Crystal & Space group & System & Method & Remark & Result \\
\hline
CaF2-type cobalt disilicide & - & Si-site C (C$_{Si}$) & RPBE & not checked against measurements & lowest principal value of the force dipole tensor (positive when it dilates the crystal) -11.6 eV; middle principal value of the elastic dipole tensor P$_{ij}$ (positive = expands the crystal) -11.6 eV; P$_1$ (elastic dipole principal values ordered P$_1$ ≥ P$_2$ ≥ P$_3$, positive for dilatation of the crystal) 1.9 eV \\
c-boron nitride & - & H–H complex (H$_{i}$–H$_{i}$), in its lowest form at each charge & DD-r2SCAN & not checked against measurements & algebraically smallest eigenvalue of P$_{ij}$, the elastic dipole tensor, in the 0 charge state (positive if the crystal expands) 12.9 eV; intermediate principal elastic dipole component, charge 0 (sign convention: positive = expansive) 12.9 eV; largest principal value of the elastic dipole tensor in charge state 0 (positive for lattice expansion) 31.5 eV \\
beta-silicon nitride & - & Si-site Mg (Mg$_{Si}$), in its lowest form at each charge & r²SCAN & the supercell may bias an open shell's anisotropy; not checked against measurements & algebraically smallest eigenvalue of P$_{ij}$, the elastic dipole tensor, in the 0 charge state (positive if the crystal expands) 12.1 eV; intermediate principal elastic dipole component, charge 0 (sign convention: positive = expansive) 14.4 eV; largest principal value of the elastic dipole tensor in charge state 0 (positive for lattice expansion) 20.0 eV \\
α-Al2O3 & R-3c & W on Al's site, in its lowest form at each charge & HSE & the supercell may bias an open shell's anisotropy; not checked against measurements & lowest principal value of the elastic dipole tensor for q = +1, E$_F$ = E$_{VBM}$ (positive = expansive) 10.5 eV; P$_2$ (principal elastic dipole components ordered P$_1$ ≤ P$_2$ ≤ P$_3$, positive = expansive), q = +1, E$_F$ = E$_{VBM}$ 12.1 eV; largest principal value of the elastic dipole tensor in charge state +1 with the Fermi level at the VBM (positive for lattice expansion) 19.1 eV \\
zinc oxide & - & O-site P (P$_{O}$), in its lowest form at each charge & DD-r2SCAN & not checked against measurements & algebraically smallest eigenvalue of P$_{ij}$, the elastic dipole tensor, in the 0 charge state (positive if the crystal expands) 11.2 eV; intermediate principal elastic dipole component, charge 0 (sign convention: positive = expansive) 14.2 eV; largest principal value of the elastic dipole tensor in charge state 0 (positive for lattice expansion) 14.7 eV \\
magnesium oxide & - & F–vacancy complex (F$_{O}$–V$_{O}$), in the lowest form on its migration path & GGA-PBEsol & a rival form or path lies close; not checked against measurements & lowest principal value of the elastic dipole tensor for q = +1, E$_F$ = E$_{VBM}$ (positive = expansive) 4.5 eV; P$_2$ (principal elastic dipole components ordered P$_1$ ≤ P$_2$ ≤ P$_3$, positive = expansive), q = +1, E$_F$ = E$_{VBM}$ 4.7 eV; largest principal value of the elastic dipole tensor in charge state +1 with the Fermi level at the VBM (positive for lattice expansion) 5.1 eV \\
fluorite-type nickel disilicide & - & P–vacancy complex (P$_{Si}$–V$_{Si}$), in the lowest form on its migration path & r²SCAN & not checked against measurements & lowest principal value of the force dipole tensor (positive when it dilates the crystal) -10.4 eV; middle principal value of the elastic dipole tensor P$_{ij}$ (positive = expands the crystal) -9.3 eV; P$_1$ (elastic dipole principal values ordered P$_1$ ≥ P$_2$ ≥ P$_3$, positive for dilatation of the crystal) -7.9 eV \\
beta-gallium oxide & C2/m, monoclinic & C–H complex (C$_{O}$–H$_{i}$), in its lowest form at each charge & HSE & not checked against measurements & lowest principal value of the elastic dipole tensor for q = +1, E$_F$ = E$_{VBM}$ (positive = expansive) -1.5 eV; P$_2$ (principal elastic dipole components ordered P$_1$ ≤ P$_2$ ≤ P$_3$, positive = expansive), q = +1, E$_F$ = E$_{VBM}$ 12.7 eV; largest principal value of the elastic dipole tensor in charge state +1 with the Fermi level at the VBM (positive for lattice expansion) 14.9 eV \\
InGaZnO4 & P2/m & vacancy of O next to a vacancy of O, with its cations ordered, in its lowest form at each charge & HSE & not checked against measurements & lowest principal value of the elastic dipole tensor for q = +2, E$_F$ = E$_{VBM}$ (positive = expansive) -8.2 eV; P$_2$ (principal elastic dipole components ordered P$_1$ ≤ P$_2$ ≤ P$_3$, positive = expansive), q = +2, E$_F$ = E$_{VBM}$ 7.3 eV; largest principal value of the elastic dipole tensor in charge state +2 with the Fermi level at the VBM (positive for lattice expansion) 15.5 eV \\
hexagonal close-packed titanium & - & substitutional In (In$_{Ti}$) & GGA-PBEsol & this method missed its lab check & lowest principal value of the force dipole tensor (positive when it dilates the crystal) 2.0 eV; middle principal value of the elastic dipole tensor P$_{ij}$ (positive = expands the crystal) 2.0 eV; P$_1$ (elastic dipole principal values ordered P$_1$ ≥ P$_2$ ≥ P$_3$, positive for dilatation of the crystal) 4.7 eV \\
alpha-quartz silica & P3$_2$21, trigonal & F–vacancy complex (F$_{O}$–V$_{O}$), in its lowest form at each charge & HSE & not checked against measurements & lowest principal value of the elastic dipole tensor for q = -1, E$_F$ = E$_{VBM}$ (positive = expansive) -10.3 eV; P$_2$ (principal elastic dipole components ordered P$_1$ ≤ P$_2$ ≤ P$_3$, positive = expansive), q = -1, E$_F$ = E$_{VBM}$ -3.8 eV; largest principal value of the elastic dipole tensor in charge state -1 with the Fermi level at the VBM (positive for lattice expansion) 1.9 eV \\
aluminum nitride & - & Al-site Ag (Ag$_{Al}$), in its lowest form at each charge & HSE & not checked against measurements & lowest principal value of the elastic dipole tensor for q = -2, E$_F$ = E$_{VBM}$ (positive = expansive) 2.9 eV; P$_2$ (principal elastic dipole components ordered P$_1$ ≤ P$_2$ ≤ P$_3$, positive = expansive), q = -2, E$_F$ = E$_{VBM}$ 22.4 eV; largest principal value of the elastic dipole tensor in charge state -2 with the Fermi level at the VBM (positive for lattice expansion) 22.4 eV \\
zinc-blende SiGe & F$\bar{4}$3m, cubic & Si-site Pd (Pd$_{Si}$), an ordered alloy, in its lowest form at each charge & HSE & the same atoms are lower as another defect; the spin is unsure; not checked against measurements & algebraically smallest eigenvalue of P$_{ij}$, the elastic dipole tensor, in the 0 charge state (positive if the crystal expands) -4.4 eV; intermediate principal elastic dipole component, charge 0 (sign convention: positive = expansive) -4.4 eV; largest principal value of the elastic dipole tensor in charge state 0 (positive for lattice expansion) 9.4 eV \\
4H-SiC & P63mc & Be on Si's site, in its lowest form at each charge & HSE & the spin is unsure; not checked against measurements & algebraically smallest eigenvalue of P$_{ij}$, the elastic dipole tensor, in the 0 charge state (positive if the crystal expands) -3.3 eV; intermediate principal elastic dipole component, charge 0 (sign convention: positive = expansive) -1.8 eV; largest principal value of the elastic dipole tensor in charge state 0 (positive for lattice expansion) 3.2 eV \\
tetragonal rutile tin dioxide & - & Sn-site Y (Y$_{Sn}$), in its lowest form at each charge & HSE & not checked against measurements & lowest principal value of the elastic dipole tensor for q = -1, E$_F$ = E$_{VBM}$ (positive = expansive) 8.8 eV; P$_2$ (principal elastic dipole components ordered P$_1$ ≤ P$_2$ ≤ P$_3$, positive = expansive), q = -1, E$_F$ = E$_{VBM}$ 16.1 eV; largest principal value of the elastic dipole tensor in charge state -1 with the Fermi level at the VBM (positive for lattice expansion) 16.2 eV \\
HfZrO4 & Pc & Zn on Hf's site, an ordered alloy, in its lowest form at each charge & r²SCAN & a doubtful state; not checked against measurements & algebraically smallest eigenvalue of P$_{ij}$, the elastic dipole tensor, in the 0 charge state (positive if the crystal expands) -0.8 eV; intermediate principal elastic dipole component, charge 0 (sign convention: positive = expansive) 6.4 eV; largest principal value of the elastic dipole tensor in charge state 0 (positive for lattice expansion) 11.6 eV \\